crystal, symmetry, case, functional, remark, change in the rigid work of separation per V atom (from the pure crystal's) [eV], "peak traction (in rigid separation, estimated at r2SCAN's peak opening) [GPa]", "relative change in the peak traction (from the pure crystal's, estimated at r2SCAN's peak opening) [%]"
Ir, "Fm-3m, No. 225", "decohesion at a (111) layer of vanadium atoms substituting for iridium, V areal density 3.91 nm⁻², i.e. 1 per 4 in-plane primitive cells, uncharged cell, interlayer spacing 2.22 Å at the cut", PBEsol on rescaled r2SCAN geometries, not checked against measurements; may be of another magnetic state, 0.68, 46.4, 3.6
MoSi2, "I4/mmm, No. 139", "decohesion at a (001) layer of vanadium atoms substituting for molybdenum, C11b structure, 2.44 V per nm² or 1 per 4 primitive cells of the plane, charge-neutral cell, cleaved between atomic planes 1.33 Å apart, Si-terminated on both sides", PBEsol on rescaled r2SCAN geometries, not checked against measurements; may be of another magnetic state, -0.05, 34.9, -2.5